compound  system  theory  remark  result
pristine (0001) facet of β-phase Si3N4  surface N atom (bonded to 3 Si; 0.4 Å below the adsorbate-free surface's top heavy atom; one of 2 alike) beside reacted WF6 (split into F4W (on N and Si) and 2 × F (on Si)), coverage 0.67 per nm²  HSE06 ΔSCF on r2SCAN+rVV10 geometries  its lab check passed, but had no case like this; the surface is metastable, as it has a lower form; other products may be lower  N 1s XPS binding energy referred to the vacuum level of the surface before adsorption and calibrated to a single measured peak 402.53 eV; N 1s core-level shift with respect to the substrate line -0.13 eV
α-cristobalite SiO2(101) slab terminated by 2.4 Me3SiO and 2.4 OH groups per nm² of surface  N atom (in C2H6N; bonded to 2 C, and to C of the surface) of reacted Sn(NMe2)4 (split into C4H12N2Sn (with no bond to the surface), C2H6N (on Si) and C3H9N (with CH3 from the slab, with no bond to the surface)), coverage 0.61 per nm²  HSE06 ΔSCF on r2SCAN+rVV10 geometries  its lab check passed, but had no case like this; one of several forms of this termination; other products may be lower  N 1s XPS binding energy referred to the vacuum level of the surface before adsorption and calibrated to a single measured peak 404.53 eV
Ru(0001), with a quarter layer of O in hcp hollows (2×2)  N atom (in C6H18N3Ti; bonded to 2 C and Ti, and to Ru of the surface) of the adsorbed product of the step Ti(NMe2)4 → Ti(NMe2)3* + NMe2*, coverage 0.99 per nm²  PBEsol ΔSCF on r2SCAN+rVV10 geometries  its lab check passed, but had no case like this; the product may have lower forms  N 1s binding energy (referenced to the Fermi level, calibrated to one measured line) 398.33 eV
hydroxylated monoclinic HfO2(-111), with 2.3 terminal OH and 2.3 bridging OH per nm²  N atom (bonded to 2 C and Si; accepting an H bond from O) of intact adsorbed SiH3(NiPr2), coverage 0.76 per nm²  r2SCAN ΔSCF on r2SCAN+rVV10 geometries  its lab check passed, but had no case like this  N 1s XPS binding energy referred to the vacuum level of the surface before adsorption and calibrated to a single measured peak 402.96 eV
bare NiAl(110)  N atom (bonded to H and 2 C, and to Al of the surface) of intact adsorbed HNMe2, coverage 1.08 per nm²  r2SCAN ΔSCF on r2SCAN+rVV10 geometries  its lab check passed, but had no case like this  N 1s binding energy (referenced to the Fermi level, calibrated to one measured line) 400.33 eV
Si(100)-(2×1), with one NH2 and one H on each dimer, and every NH2 on the same side of the row  surface N atom (bonded to 2 H and Si; level with the surface's top heavy atom; one of 4 alike)  PBEsol ΔSCF on r2SCAN+rVV10 geometries  -  N 1s binding energy (referenced to the vacuum level, calibrated to one measured line) 402.49 eV